Calculated properties

crystal, case, functional, remark, result
melt-quenched amorphous InGaZnO4 (quench rate 3 K/ps), "Zn atom (bonded to 4 O; 2.67 Å from the defect) at an O vacancy holding one H (charge +1; as H on metal; the missing O was bonded to 2 Ga and 1 Zn; nearest metals Ga at 1.8 Å, Ga at 2.0 Å, Zn at 2.7 Å, Zn at 2.9 Å and Zn at 3.2 Å)", LAK on r²SCAN geometries, such values missed their lab check; a learned potential made the glass, C_Q(⁶⁷Zn) 31.6 MHz
"acetone adsorbed on dried amorphous SiO2, with strained, exposed Si and 1.4 free OH per nm²", "coverage 0.69 per nm², reacted: its O on 1 Si, 1 of its C on 1 O, inserted into a surface bond, and in the surface 1 Si-O bond opened", r²SCAN+rVV10, "this method missed its lab check; one small patch, and a learned potential made the glass; the surface is metastable, as it has a lower form; other products may be lower", reactive adsorption energy from the gas (negative if exothermic) -2.28 eV
Mo(111) with adsorbed MoI, -, RPBE//rev-vdW-DF2, the same calculation in rev-vdW-DF2 missed its lab check, "E_f [reference phases: Mo(s), HI(g), H2(g)] -1.88 eV"
2-atom Ta cluster on CH3-covered Si(111) with full coverage of one CH3 on each top-layer Si atom, "most stable configuration found, no reaction with the surface", rev-vdW-DF2, the same calculation in r2SCAN+rVV10 missed its lab check; rests on an intact structure that is metastable against reacting with the surface; a lower structure may have been missed, "energy per atom relative to the bulk metal 5.54 eV; cohesive energy per atom of the adsorbed cluster, including its bonding to the surface, vs. free atoms (positive = bound) 2.71 eV"
clean (0001) surface of ruthenium, "band of the C-N stretch of NH bonded to C and Ru (mixed with the bend of CH bonded to two C and Ru; one mode per cell) at the reacting site after the step aniline → NHPh* + H* (aniline dissociates at a bond to H), lateral cell size 1.0 nm²", r²SCAN+rVV10, not checked against measurements; the product may have lower forms, infrared intensity per cell for polarization perpendicular to the surface 1.3 km/mol
amorphous HfO2 network, "one Kr atom, bottleneck of one cell, ring = 6 Hf + 6 O, d(bottleneck center–nearest atom) = 0.78 Å in the unperturbed host, guest–host d_min = 2.44 Å for Kr···O", rev-vdW-DF2 on r²SCAN+rVV10 geometries, not checked against measurements; a learned potential made the glass; bonds of the glass change; a lower path may be missing, "permeation energy barrier ΔE_perm (top of the easiest pathway through the glass, with the free gas as zero) 6.33 eV; overall diffusion barrier along the optimal minimum-energy path (MEP) through the glass, referenced to the lowest-energy site 4.05 eV"